Task: estimate the DFT-LDA result for a neutral Te vacancy (site 2 of 4) in Cd3Hg3S2Te4 (Pm) (24-atom cell, from the pure elements) (remark: doubtful: it includes the strain energy of another functional's geometry).
Answer: defect formation enthalpy ΔH_f 2.03 eV

Task: estimate the HSE06 hybrid DFT result for Al incorporated on the Si sublattice (site 5 of 5) in Sn5Ge2Si5 (P3m1) (1 out of 15).
Answer: N(E) within ~0.4 eV of E_F 0.081 states/eV per atom

Q: What does PET-MAD-S 1.6+D3(BJ) (machine-learned potential) give for GaAl2In2BP6 (Cm) (remark: doubtful: the cell and its end members may not have kept one structure)?
A: The ΔE_mix vs. Cm GaAl4BP6 and Cm GaIn4BP6 is -5.193 meV/atom.

Task: estimate the HISS result for a neutral O interstitial in Pt4Ni (I4/m) (supercell size: 30 atoms).
Answer: maximum spin magnetic moment on a single atom 1.503 Bohr magnetons

Task: estimate the PBEsol+U result for the neutral O vacancy (next to 1 Cr and 2 Sc) in Sc2IrCrO8 (Cmmm) (supercell size: 24 atoms) (remark: doubtful).
Answer: N(E) within ~0.4 eV of E_F 0.442 states/eV per atom, spin polarization near the Fermi level 7.84 %, cell spin magnetic moment 1.859 Bohr magnetons and maximum spin magnetic moment on a single atom 2.223 Bohr magnetons

Q: What does DFT-LDA give for La incorporated on the Zr sublattice (6-fold site) in hexagonal zirconium monoxide (P-62m) (1 out of 18)?
A: The N(E) within ~0.4 eV of E_F is 0.131 states/eV per atom.

Task: estimate the SevenNet-0 (machine-learned potential) result for Se incorporated on the As sublattice (site 3 of 3) in In4Ga4As3Sb5 (Pmm2) (1 out of 6).
Answer: energy of substitution -0.45 eV

Task: estimate the GGA-PBEsol result for a neutral Al vacancy in Mg2NiAl3 (P63/mmc) (36-atom cell, from the pure elements).
Answer: defect formation enthalpy ΔH_f 0.99 eV

Q: What does r2SCAN meta-GGA give for Sr3Zn3Si2Ge (R32)?
A: The calculated density is 4.484 g/cc, the average nearest-neighbor distance is 2.747 Å, the lattice parameter along the a axis is 7.357 Å, the c lattice constant is 13.93 Å, the average distance d_avg from Si to the 3 nearest atoms is 2.435 Å and the average distance d_avg from Ge to the 3 nearest atoms is 2.487 Å.

Task: estimate the DFT-LDA result for ordered Si2Se0.5S0.5 (P-1) (remark: doubtful: it includes the strain energy of another functional's geometry).
Answer: ΔE_mix vs. Cmcm Si2Se and Cmcm Si2S -1.978 meV/atom

Q: What does GGA-PBEsol give for an Ag4Sn(1 0 1) slab (I4/m) (3.5 Å thick film)?
A: The N(E) within ~0.2 eV of E_F is 0.367 states/eV per atom.

Task: estimate the GGA-PBEsol result for La4Sb3Bi (I4/mmm).
Answer: N(E) within ~0.4 eV of E_F 0.212 states/eV per atom